Computed values

single O atom inserted into amorphous Ru70Ta30, in one cell, at the most stable site, with nearby atoms Ta 2.06, Ta 2.07, Ta 2.13, Ru 2.14, Ru 2.23 Å away / DFT (r2SCAN) (remark: a learned potential made the glass) / Bader atomic charge q(O) -1.23 e / approximate volume change per added O atom 5.7 Å^3 / max. displacement u_max of the host atoms (reached by Ta) 0.37 Å
Ru(0001), with a quarter layer of O in hcp hollows (2×2), O atom (bonded to H and C; donating an H bond to O) of intact adsorbed acetic acid, coverage 0.99 per nm² / r2SCAN on r2SCAN+rVV10 geometries / ground-state Bader charge of O -1.24 e / atoms-in-molecules (AIM) charge on O with the core vacancy present and its charge counted -0.75 e / Bader electrons gained by the adsorbate upon core-hole creation (overestimates the charge transfer) 0.49
(101) surface of α-cristobalite SiO2 with a single-silanol density of 4.9 nm⁻², surface O atom (bonded to H and Si, and to Al of the adsorbate; 0.1 Å above the adsorbate-free surface's top heavy atom) beside intact adsorbed AlMe2F, coverage 0.61 per nm² / r2SCAN on r2SCAN+rVV10 geometries / ground-state Bader charge of O -1.54 e / atoms-in-molecules (AIM) charge on O with the core vacancy present and its charge counted -0.93 e
clean Al(111) surface, O atom (in CO; bonded to C) of the adsorbed product of the step Ru(dmbd)(CO)3 → Ru(dmbd)(CO)2* + CO* (dmbd = 2,3-dimethylbutadiene), coverage 0.91 per nm² / r2SCAN on r2SCAN+rVV10 geometries (remark: the product may have lower forms) / ground-state Bader charge of O -1.13 e / atoms-in-molecules (AIM) charge on O with the core vacancy present and its charge counted -0.74 e / Bader electrons gained by the adsorbate upon core-hole creation (overestimates the charge transfer) 1.16
InGaZnO4 (indium gallium zinc oxide) [P2/m], substitutional Al on the Ga site neighboring substitutional F on the O site, Ga and Zn ordered in rows, charge +1, on the O site with 1 Ga at 1.94 Å and 3 In at 2.21 to 2.23 Å / DFT (r2SCAN) / avg. Bader charge (2 O sites, 2.0 Å from defect center) -1.44 e / Bader effective charge of an individual O atom at a distance of 2.1 Å from the defect center -1.45 e / Bader effective charge of an individual O atom at a distance of 2.9 Å from the defect center -1.40 e / avg. Bader charge (3 In sites, 3.1 Å from defect center) 1.94 e / Bader effective charge of an individual Ga atom at a distance of 3.4 Å from the defect center 1.93 e / avg. Bader charge (2 O sites, 3.7 Å from defect center) -1.27 e
clean rutile-SnO2(110) slab, surface O atom (bonded to 3 Sn; 1.3 Å below the surface's top heavy atom; one of 12 alike) / r2SCAN on r2SCAN+rVV10 geometries / ground-state Bader charge of O -1.24 e / atoms-in-molecules (AIM) charge on O with the core vacancy present and its charge counted -0.79 e
bare α-Al2O3(0001), surface O atom (bonded to 5 Al; 2.1 Å below the adsorbate-free surface's top heavy atom) beside reacted trisilylamine (split into H8NSi3 (on Al and O) and H (on Al)), coverage 0.73 per nm² / r2SCAN on r2SCAN+rVV10 geometries (remark: other products may be lower) / ground-state Bader charge of O -1.70 e / atoms-in-molecules (AIM) charge on O with the core vacancy present and its charge counted -0.99 e
bare monoclinic HfO2(-111), surface O atom (bonded to 2 Hf, and to Zn of the adsorbate; level with the adsorbate-free surface's top heavy atom) beside intact adsorbed ZnEt2, coverage 0.76 per nm² / r2SCAN on r2SCAN+rVV10 geometries / ground-state Bader charge of O -1.26 e / atoms-in-molecules (AIM) charge on O with the core vacancy present and its charge counted -0.77 e